{"formula": "H_i in amorphous InGaZnO4 with a low mass density of 5.53 g/cm³", "case": "sample #3, 168 atoms", "xc": "r2SCAN", "remark": "a learned potential made the glass; the activation energy is too high, to judge by measurements", "macroscopic migration barrier, highest saddle on the easiest long-range path minus deepest-site energy, q = +1 [eV]": 1.28}
{"formula": "the aqueous cleavage of the Si-Si bond of SiH2(OH)-Si(SiH3)(GeH3)2 (a cluster model of SiGe) by HF", "case": "3 further explicit waters, etchant at 1 mol/L, associative path", "xc": "ωB97M-V/SMD//B3LYP-D4", "remark": "this method missed its lab check", "gas-phase electronic contribution to ΔG‡ at 25 °C [kJ mol⁻¹]": 33.9, "continuum solvation contribution to the Gibbs energy of activation at 25 °C [kJ mol⁻¹]": -35.0, "ΔZPE‡ at 25 °C [kJ mol⁻¹]": 8.7, "thermal enthalpy correction to ΔG‡ (excluding ZPE) at 25 °C [kJ mol⁻¹]": -0.7, "-TΔS term in the Gibbs free energy barrier at 25 °C [kJ mol⁻¹]": 52.6}
{"formula": "Al3Sc", "sg": "Pm-3m", "case": "Fe migration by the vacancy mechanism, on Al's site, paired with a vacancy of Al", "xc": "r2SCAN", "remark": "not checked against measurements; activation energies built on it missed their lab check", "Em (3D) [eV]": 1.44, "energy of the highest solute–vacancy exchange transition state above the lowest-energy solute–vacancy pair [eV]": 1.44}
{"formula": "bare TiN(100) slab", "case": "full inhibitor layer of (dimethylamino)trimethylsilane (bound by SiMe3(NMe2) → SiC5H14N* + ½ H2), lateral cell area 1.78 nm², 2.2 molecules per square nanometre", "xc": "rev-vdW-DF2//r2SCAN+rVV10", "remark": "r2SCAN+rVV10 missed its lab check on layers' densities and losses; its electronic state is in doubt; this layer may not form", "layer-averaged reaction energy per molecule [eV]": -0.67, "reaction energy of putting back the most weakly held molecule [eV]": -0.66}